First-principles data

Within DFT (LDA), tetragonal (P42/nmc) ZrO2 with Y on 3.12% of the cation sites and V on 3.12% of the cation sites (stress-free, one quasi-random Zr30YVO64 cell) (remark: not checked against measurements) is found to have a shortest axis of the pseudocubic unit cell of 5.048 Å, an intermediate pseudo-cubic cell parameter of 5.049 Å and a longest cell edge in the pseudocubic setting of 5.077 Å.